VPt₂S₆ (C2/m) | PBE+D3(BJ) | density: 6.720 g/cm³ | mean distance to the nearest neighbour: 2.380 Å | lattice constant a: 18.04 Å | lattice constant b: 3.477 Å | lattice constant c: 4.991 Å | β of the conventional cell: 90.00 °
ferrous selenide (P4/nmm) | optB88-vdW (remark: not the ground state; doubtful: it includes the strain energy of another functional's geometry) | energy of formation: -0.10 eV per atom [experiment: formation enthalpy = -75.3 kJ/mol (298 K)]
ordered Mg₀.₅Zn₀.₅O (P3m1), (101̄0)-plane biaxial strain: -2% | r2SCAN+D4 | hole mass (harmonic mean over directions): 1.274 m_e
ordered MgSn₀.₂₅Ge₀.₂₅Si₀.₅N₂ (P1) | r²SCAN | theoretical band gap: 3.23 eV
Au5CoSn2 (Pmm2), at 2.5 GPa | r²SCAN | net moment: 0.23 μB per atom
Y2GeSnO7 (Cm), -2.25% biaxial strain in the (010) plane, other dimensions held | PET-OMat-S (machine-learned potential) | energy relative to the unstrained cell: 11.99 meV/atom | mean in-plane stress, positive in tension: -5.629 GPa
AgCuAl₂ (Pmm2), +3% [001] uniaxial strain | GGA-PBE | volume: 15.5 Å³ per atom
AgNO3 (R-3c) | GGA-PBE | lattice constant a: 5.213 Å | lattice constant c: 17.71 Å | density: 4.061 g/cm³ | mean distance to the nearest neighbour: 1.518 Å [experiment: a = 5.203, c = 17.045 Å (calcite type (NaNO3 structure), hexagonal cell, 437 K); AgNO3 (Pbca): density = 4.352 g/cm³ (292 K)]
ordered Cd₀.₅Zn₀.₅SiO₃ (R3), +3% [11̄00] uniaxial strain | GGA-PBEsol | mean electron mass: 0.31 electron masses
HfSi₃O₈ (Immm) | MACE-MPA-0 (machine-learned potential) | energy of formation: -2.88 eV per atom
RuFe (R-3m) | WC (remark: not the ground state) | density of states within about 0.2 eV of the Fermi level: 1.254 states/eV per atom | mean Fermi velocity: 3.792 10⁵ m/s | spin polarisation near the Fermi level: 3.04 % | largest spin moment on one atom: 2.013 μB
zinc(II) oxide | HSE06@PBE | theoretical band gap: 2.45 eV [experiment: band gap = 3.3 eV (298 K)]